Compound  System  Theory  Remark  Result
the gas-phase protolysis Si(OCH3)3(OH) + H2O → Si(OCH3)2(OH)2 + CH3OH  -  transition-state theory with Eckart tunneling on ωB97M-V//ωB97X-D3(BJ)  this method missed its lab check on rates  high-pressure-limit log₁₀(reaction efficiency per collision) at 100 °C -17.4; high-pressure-limit log₁₀(reaction efficiency per collision) at 200 °C -14.9; high-pressure-limit log₁₀(reaction efficiency per collision) at 300 °C -13.3; high-pressure-limit log₁₀(reaction efficiency per collision) at 400 °C -12.1
gas-phase ligand-exchange reaction NbH$_2$Cl$_3$ + SiH$_4$ → NbH$_3$Cl$_2$ + SiH$_3$Cl  -  transition-state theory with Eckart tunneling on ωB97M-V//ωB97X-D3(BJ)  not checked against measurements; a lower saddle may exist  high-pressure-limit log₁₀(reaction efficiency per collision) at 100 °C -15.5; high-pressure-limit log₁₀(reaction efficiency per collision) at 200 °C -13.3; high-pressure-limit log₁₀(reaction efficiency per collision) at 300 °C -11.8; high-pressure-limit log₁₀(reaction efficiency per collision) at 400 °C -10.7
gas-phase reaction of PtCl2(CO)2 with Cl2 giving the oxidative-addition product PtCl4(CO)2  -  transition-state theory with Eckart tunneling on ωB97M-V//ωB97X-D3(BJ)  this method missed its lab check on rates; spin-contaminated; may be far slower at low pressure  high-pressure-limit log₁₀(reaction efficiency per collision) at 100 °C -33.6; high-pressure-limit log₁₀(reaction efficiency per collision) at 200 °C -27.4; high-pressure-limit log₁₀(reaction efficiency per collision) at 300 °C -23.3; high-pressure-limit log₁₀(reaction efficiency per collision) at 400 °C -20.4
oxidative addition IrCl(CO)$_3$(g) + HI(g) → IrHClI(CO)$_3$(g)  -  transition-state theory with Eckart tunneling on ωB97M-V//ωB97X-D3(BJ)  this method missed its lab check on rates; may be far slower at low pressure  high-pressure-limit log₁₀(reaction efficiency per collision) at 100 °C -8.9; high-pressure-limit log₁₀(reaction efficiency per collision) at 200 °C -8.0; high-pressure-limit log₁₀(reaction efficiency per collision) at 300 °C -7.4; high-pressure-limit log₁₀(reaction efficiency per collision) at 400 °C -7.0
gas-phase protolysis Rh(EtCp)(chd) + HCl → Rh(chd)Cl + EtCpH  EtCpH: 1-ethylcyclopentadiene, chd: 1,3-cyclohexadiene  transition-state theory with Eckart tunneling on ωB97M-V//ωB97X-D3(BJ)  this method missed its lab check on rates  high-pressure-limit log₁₀(reaction efficiency per collision) at 100 °C -16.8; high-pressure-limit log₁₀(reaction efficiency per collision) at 200 °C -14.2; high-pressure-limit log₁₀(reaction efficiency per collision) at 300 °C -12.4; high-pressure-limit log₁₀(reaction efficiency per collision) at 400 °C -11.2
gas-phase ligand-exchange reaction SnCl$_2$ + SiH$_2$I$_2$ → SnClI + SiH$_2$ClI  -  transition-state theory with Eckart tunneling on ωB97M-V//ωB97X-D3(BJ)  not checked against measurements  high-pressure-limit log₁₀(reaction efficiency per collision) at 100 °C -11.2; high-pressure-limit log₁₀(reaction efficiency per collision) at 200 °C -10.0; high-pressure-limit log₁₀(reaction efficiency per collision) at 300 °C -9.3; high-pressure-limit log₁₀(reaction efficiency per collision) at 400 °C -8.8
homogeneous gas-phase step Sc(N(CH$_3$)$_2$)3 + H ⟶ H$_2$ + Sc(CH$_3$NCH$_2$)(N(CH$_3$)$_2$)2  -  transition-state theory with Eckart tunneling on ωB97M-V//ωB97X-D3(BJ)  not checked against measurements; in ωB97M-V at 300 °C it's limited by collisions, so only an upper bound; overstated, as the saddle lies below the reactants  high-pressure-limit log₁₀(reaction efficiency per collision) at 100 °C 0.0; high-pressure-limit log₁₀(reaction efficiency per collision) at 200 °C -0.1; high-pressure-limit log₁₀(reaction efficiency per collision) at 300 °C -0.2; high-pressure-limit log₁₀(reaction efficiency per collision) at 400 °C -0.4
gas-phase ligand-exchange reaction SnH(CH$_3$)$_3$ + SiH$_4$ → SnH$_2$(CH$_3$)$_2$ + SiH$_3$CH$_3$  -  transition-state theory with Eckart tunneling on ωB97M-V//ωB97X-D3(BJ)  not checked against measurements  high-pressure-limit log₁₀(reaction efficiency per collision) at 100 °C -40.3; high-pressure-limit log₁₀(reaction efficiency per collision) at 200 °C -32.7; high-pressure-limit log₁₀(reaction efficiency per collision) at 300 °C -27.6; high-pressure-limit log₁₀(reaction efficiency per collision) at 400 °C -24.1
SiH$_2$F$_2$(g) + SiH$_4$(g) → 2 SiH$_3$F(g)  -  transition-state theory with Eckart tunneling on ωB97M-V//ωB97X-D3(BJ)  not checked against measurements  high-pressure-limit log₁₀(reaction efficiency per collision) at 100 °C -26.8; high-pressure-limit log₁₀(reaction efficiency per collision) at 200 °C -21.9; high-pressure-limit log₁₀(reaction efficiency per collision) at 300 °C -18.7; high-pressure-limit log₁₀(reaction efficiency per collision) at 400 °C -16.5
the gas-phase oxidative addition Pt(CH3)2(CO)2 + CH3CH2I → Pt(C2H5)(CH3)2I(CO)2  -  transition-state theory with Eckart tunneling on ωB97M-V//ωB97X-D3(BJ)  this method missed its lab check on rates; may be far slower at low pressure; backside and radical paths weren't searched  high-pressure-limit log₁₀(reaction efficiency per collision) at 100 °C -34.0; high-pressure-limit log₁₀(reaction efficiency per collision) at 200 °C -28.1; high-pressure-limit log₁₀(reaction efficiency per collision) at 300 °C -24.1; high-pressure-limit log₁₀(reaction efficiency per collision) at 400 °C -21.4
gas-phase ligand exchange MoH2(EtCp)2 + SiH2Cl2 → MoH(EtCp)2Cl + SiH3Cl  -  transition-state theory with Eckart tunneling on ωB97M-V//ωB97X-D3(BJ)  not checked against measurements  high-pressure-limit log₁₀(reaction efficiency per collision) at 100 °C -22.9; high-pressure-limit log₁₀(reaction efficiency per collision) at 200 °C -19.4; high-pressure-limit log₁₀(reaction efficiency per collision) at 300 °C -17.1; high-pressure-limit log₁₀(reaction efficiency per collision) at 400 °C -15.5
the gas-phase protolysis Al(CH3)2Cl + H2O2 → Al(CH3)(OOH)Cl + CH4  -  transition-state theory with Eckart tunneling on ωB97M-V//ωB97X-D3(BJ)  this method missed its lab check on rates  high-pressure-limit log₁₀(reaction efficiency per collision) at 100 °C -5.0; high-pressure-limit log₁₀(reaction efficiency per collision) at 200 °C -5.0; high-pressure-limit log₁₀(reaction efficiency per collision) at 300 °C -5.0; high-pressure-limit log₁₀(reaction efficiency per collision) at 400 °C -4.9
reaction Mo(N(CH$_3$)$_2$)4(g) + Si$_2$H$_6$(g) → Mo(N(CH$_3$)$_2$)3(SiH$_3$)(g) + SiH$_3$N(CH$_3$)$_2$(g)  -  transition-state theory with Eckart tunneling on ωB97M-V//ωB97X-D3(BJ)  not checked against measurements; needs a change of spin, so may be far slower; another path may be far faster  high-pressure-limit log₁₀(reaction efficiency per collision) on the singlet PES at 100 °C -16.6; high-pressure-limit log₁₀(reaction efficiency per collision) on the singlet PES at 200 °C -14.4; high-pressure-limit log₁₀(reaction efficiency per collision) on the singlet PES at 300 °C -13.0; high-pressure-limit log₁₀(reaction efficiency per collision) on the singlet PES at 400 °C -12.0
the gas-phase protolysis HfCl4 + (CH3)2NNH2 → Hf(CH3N(CH3)NH)Cl3 + HCl  -  transition-state theory with Eckart tunneling on ωB97M-V//ωB97X-D3(BJ)  this method missed its lab check on rates  high-pressure-limit log₁₀(reaction efficiency per collision) at 100 °C -7.0; high-pressure-limit log₁₀(reaction efficiency per collision) at 200 °C -6.7; high-pressure-limit log₁₀(reaction efficiency per collision) at 300 °C -6.5; high-pressure-limit log₁₀(reaction efficiency per collision) at 400 °C -6.3
abstraction reaction GaF$_3$ + SiCl$_3$ → GaF$_2$ + SiCl$_3$F in the gas phase  -  transition-state theory with Eckart tunneling on ωB97M-V//ωB97X-D3(BJ)  overstated, as the saddle lies below the reactants  high-pressure-limit log₁₀(reaction efficiency per collision) at 100 °C -1.7; high-pressure-limit log₁₀(reaction efficiency per collision) at 200 °C -2.4; high-pressure-limit log₁₀(reaction efficiency per collision) at 300 °C -2.9; high-pressure-limit log₁₀(reaction efficiency per collision) at 400 °C -3.3
gas-phase reaction Hf(MeCp)2(CH3)2 + HOSiH2OSiH2OH → Hf(OSiH2OSiH2OH)(MeCp)2(CH3) + CH4  path: direct proton transfer from the second OH; second reactant: a molecular model of a pair of neighbouring silanols; surface modeled: silica  transition-state theory with Eckart tunneling on ωB97M-V//ωB97X-D3(BJ)  not checked against measurements  high-pressure-limit log₁₀(reaction efficiency per collision) at 100 °C -10.2; high-pressure-limit log₁₀(reaction efficiency per collision) at 200 °C -9.9; high-pressure-limit log₁₀(reaction efficiency per collision) at 300 °C -9.6; high-pressure-limit log₁₀(reaction efficiency per collision) at 400 °C -9.5
the gas-phase ligand exchange Zr(N(CH3)2)4 + Si2H6 → ZrH(N(CH3)2)3 + CH3N(CH3)SiH2SiH3  -  transition-state theory with Eckart tunneling on ωB97M-V//ωB97X-D3(BJ)  not checked against measurements  high-pressure-limit log₁₀(reaction efficiency per collision) at 100 °C -9.2; high-pressure-limit log₁₀(reaction efficiency per collision) at 200 °C -8.7; high-pressure-limit log₁₀(reaction efficiency per collision) at 300 °C -8.2; high-pressure-limit log₁₀(reaction efficiency per collision) at 400 °C -7.9
gas-phase ligand exchange Ti(CH3)2Cp2 + AlCl3 → Ti(CH3)Cp2Cl + Al(CH3)Cl2  -  transition-state theory with Eckart tunneling on ωB97M-V//ωB97X-D3(BJ)  not checked against measurements; overstated, as the saddle lies below the reactants  high-pressure-limit log₁₀(reaction efficiency per collision) at 100 °C 0.0; high-pressure-limit log₁₀(reaction efficiency per collision) at 200 °C -0.4; high-pressure-limit log₁₀(reaction efficiency per collision) at 300 °C -1.3; high-pressure-limit log₁₀(reaction efficiency per collision) at 400 °C -2.1
the gas-phase oxidative addition RhCp + HF → RhHCpF  -  transition-state theory with Eckart tunneling on ωB97M-V//ωB97X-D3(BJ)  this method missed its lab check on rates; needs a change of spin, so may be far slower; may be far slower at low pressure  high-pressure-limit log₁₀(reaction efficiency per collision) on the singlet PES at 100 °C -8.0; high-pressure-limit log₁₀(reaction efficiency per collision) on the singlet PES at 200 °C -7.1; high-pressure-limit log₁₀(reaction efficiency per collision) on the singlet PES at 300 °C -6.5; high-pressure-limit log₁₀(reaction efficiency per collision) on the singlet PES at 400 °C -6.0
protolytic elimination of HCl from Al(CH$_3$)$_2$Cl + PH$_3$ to form Al(CH$_3$)$_2$(PH$_2$) in the gas phase  -  transition-state theory with Eckart tunneling on ωB97M-V//ωB97X-D3(BJ)  this method missed its lab check on rates  high-pressure-limit log₁₀(reaction efficiency per collision) at 100 °C -20.5; high-pressure-limit log₁₀(reaction efficiency per collision) at 200 °C -17.0; high-pressure-limit log₁₀(reaction efficiency per collision) at 300 °C -14.7; high-pressure-limit log₁₀(reaction efficiency per collision) at 400 °C -13.1
gas-phase reaction between IrH(PF$_3$)$_4$ and atomic H yielding Ir(PF$_3$)$_4$ and H$_2$ by abstraction  -  transition-state theory with Eckart tunneling on ωB97M-V//ωB97X-D3(BJ)  not checked against measurements; strong spin-orbit coupling is left out  high-pressure-limit log₁₀(reaction efficiency per collision) at 100 °C -3.1; high-pressure-limit log₁₀(reaction efficiency per collision) at 200 °C -2.9; high-pressure-limit log₁₀(reaction efficiency per collision) at 300 °C -2.8; high-pressure-limit log₁₀(reaction efficiency per collision) at 400 °C -2.7
protolytic elimination of HCl from MoOCl$_3$ + HCOOH to form MoO(HCOO)Cl$_2$ in the gas phase  -  transition-state theory with Eckart tunneling on ωB97M-V//ωB97X-D3(BJ)  this method missed its lab check on rates; overstated, as the saddle lies below the reactants  high-pressure-limit log₁₀(reaction efficiency per collision) at 100 °C -5.0; high-pressure-limit log₁₀(reaction efficiency per collision) at 200 °C -5.2; high-pressure-limit log₁₀(reaction efficiency per collision) at 300 °C -5.3; high-pressure-limit log₁₀(reaction efficiency per collision) at 400 °C -5.4
protolytic elimination of HF from PtF$_6$ + HBr to form PtBrF$_5$ in the gas phase  -  transition-state theory with Eckart tunneling on ωB97M-V//ωB97X-D3(BJ)  this method missed its lab check on rates; in ωB97M-V at 300 °C it's limited by collisions, so only an upper bound; overstated, as the saddle lies below the reactants; strong spin-orbit coupling is left out  high-pressure-limit log₁₀(reaction efficiency per collision) at 100 °C 0.0; high-pressure-limit log₁₀(reaction efficiency per collision) at 200 °C 0.0; high-pressure-limit log₁₀(reaction efficiency per collision) at 300 °C 0.0; high-pressure-limit log₁₀(reaction efficiency per collision) at 400 °C 0.0
gas-phase reaction Ru(C2H5)Cp(CO)2 + Si(NH2)(OSiH3)3 → Ru(NHSi(OSiH3)3)Cp(CO)2 + C2H6  second reactant: a molecular model of an amino group on oxide; surface modeled: silicon oxynitride  transition-state theory with Eckart tunneling on ωB97M-V//ωB97X-D3(BJ)  not checked against measurements  high-pressure-limit log₁₀(reaction efficiency per collision) at 100 °C -35.5; high-pressure-limit log₁₀(reaction efficiency per collision) at 200 °C -29.7; high-pressure-limit log₁₀(reaction efficiency per collision) at 300 °C -25.9; high-pressure-limit log₁₀(reaction efficiency per collision) at 400 °C -23.2
gas-phase protonolysis WOF$_4$ + CH$_3$CH(CH$_3$)OH → WO(CH$_3$CH(CH$_3$)O)F$_3$ + HF  -  transition-state theory with Eckart tunneling on ωB97M-V//ωB97X-D3(BJ)  this method missed its lab check on rates; overstated, as the saddle lies below the reactants  high-pressure-limit log₁₀(reaction efficiency per collision) at 100 °C -4.7; high-pressure-limit log₁₀(reaction efficiency per collision) at 200 °C -5.0; high-pressure-limit log₁₀(reaction efficiency per collision) at 300 °C -5.1; high-pressure-limit log₁₀(reaction efficiency per collision) at 400 °C -5.2
gas-phase oxidative addition WCp2 + SiH2Cl2 → W(SiH2Cl)Cp2Cl  -  transition-state theory with Eckart tunneling on ωB97M-V//ωB97X-D3(BJ)  this method missed its lab check on rates; needs a change of spin, so may be far slower; overstated, as the saddle lies below the reactants; may be far slower at low pressure; strong spin-orbit coupling is left out  log10 of the per-collision reaction efficiency for the triplet channel at 100 °C in the high-pressure limit -6.9; log10 of the per-collision reaction efficiency for the triplet channel at 200 °C in the high-pressure limit -6.6; log10 of the per-collision reaction efficiency for the triplet channel at 300 °C in the high-pressure limit -6.4; log10 of the per-collision reaction efficiency for the triplet channel at 400 °C in the high-pressure limit -6.2
the gas-phase silylation NbH3Cp2 + Si2H6 → NbH2(SiH3)Cp2 + SiH4  -  transition-state theory with Eckart tunneling on ωB97M-V//ωB97X-D3(BJ)  not checked against measurements  high-pressure-limit log₁₀(reaction efficiency per collision) at 100 °C -32.8; high-pressure-limit log₁₀(reaction efficiency per collision) at 200 °C -27.0; high-pressure-limit log₁₀(reaction efficiency per collision) at 300 °C -23.2; high-pressure-limit log₁₀(reaction efficiency per collision) at 400 °C -20.5
protolytic elimination of HF from Rh(OH)$_2$F$_4$ + H$_2$O to form Rh(OH)$_3$F$_3$ in the gas phase  -  transition-state theory with Eckart tunneling on ωB97M-V//ωB97X-D3(BJ)  this method missed its lab check on rates  high-pressure-limit log₁₀(reaction efficiency per collision) at 100 °C -9.9; high-pressure-limit log₁₀(reaction efficiency per collision) at 200 °C -8.7; high-pressure-limit log₁₀(reaction efficiency per collision) at 300 °C -7.9; high-pressure-limit log₁₀(reaction efficiency per collision) at 400 °C -7.3
gas-phase reaction of IrF6 with (CH3)2NNH2 to form Ir(CH3N(CH3)NH)F5 by proton transfer and HF elimination  -  transition-state theory with Eckart tunneling on ωB97M-V//ωB97X-D3(BJ)  this method missed its lab check on rates; in ωB97M-V at 300 °C it's limited by collisions, so only an upper bound; needs a change of spin, so may be far slower; overstated, as the saddle lies below the reactants; strong spin-orbit coupling is left out  log10 P$_{rxn}$ per collision at 100 °C, quartet path, k∞ limit 0.0; log10 P$_{rxn}$ per collision at 200 °C, quartet path, k∞ limit 0.0; log10 P$_{rxn}$ per collision at 300 °C, quartet path, k∞ limit 0.0; log10 P$_{rxn}$ per collision at 400 °C, quartet path, k∞ limit 0.0
gas-phase addition Mo((CH3)3CN)2Cl2 + BCl3 → Mo(BCl2NC(CH3)3)((CH3)3CN)Cl3  -  transition-state theory with Eckart tunneling on ωB97M-V//ωB97X-D3(BJ)  not checked against measurements; may be far slower at low pressure  high-pressure-limit log₁₀(reaction efficiency per collision) at 100 °C -9.1; high-pressure-limit log₁₀(reaction efficiency per collision) at 200 °C -8.6; high-pressure-limit log₁₀(reaction efficiency per collision) at 300 °C -8.3; high-pressure-limit log₁₀(reaction efficiency per collision) at 400 °C -8.0
ReF6 + H2O2 → Re(OOH)F5 + HF (gas-phase protonolysis)  -  transition-state theory with Eckart tunneling on ωB97M-V//ωB97X-D3(BJ)  this method missed its lab check on rates; strong spin-orbit coupling is left out  high-pressure-limit log₁₀(reaction efficiency per collision) at 100 °C -13.3; high-pressure-limit log₁₀(reaction efficiency per collision) at 200 °C -11.5; high-pressure-limit log₁₀(reaction efficiency per collision) at 300 °C -10.4; high-pressure-limit log₁₀(reaction efficiency per collision) at 400 °C -9.5
gas-phase oxidative addition WCp2 + HCl → WHCp2Cl  -  transition-state theory with Eckart tunneling on ωB97M-V//ωB97X-D3(BJ)  this method missed its lab check on rates; needs a change of spin, so may be far slower; overstated, as the saddle lies below the reactants; may be far slower at low pressure; strong spin-orbit coupling is left out  log10 of the per-collision reaction efficiency for the triplet channel at 100 °C in the high-pressure limit -2.3; log10 of the per-collision reaction efficiency for the triplet channel at 200 °C in the high-pressure limit -2.6; log10 of the per-collision reaction efficiency for the triplet channel at 300 °C in the high-pressure limit -2.7; log10 of the per-collision reaction efficiency for the triplet channel at 400 °C in the high-pressure limit -2.8